First-principles data

* amorphous Si3N4 bearing 4.3 NH2 and 4.3 NH nm⁻² compared with amorphous SiO2 bearing 4.1 OH nm⁻², initial uptake of HfCl4 after the inhibitor butanal (100 Pa; a full layer wherever it stays), precursor partial pressure 10 Pa: transition-state theory on optB88-vdW//r2SCAN+rVV10 (no better than guessing on published processes) (remark: r2SCAN+rVV10 missed its lab check on sticking probabilities; first steps on ideal surfaces, not a film's selectivity; one patch of a glass that a learned potential made; the slab has a lower form; this approach missed its lab check on selectivity) difference in log10 uptake rate between Si3N4 and SiO2 (150 °C, first minus second) 0.0, difference in log10 uptake rate between Si3N4 and SiO2 (250 °C, first minus second) 0.0, difference in log10 uptake rate between Si3N4 and SiO2 (350 °C, first minus second) 0.1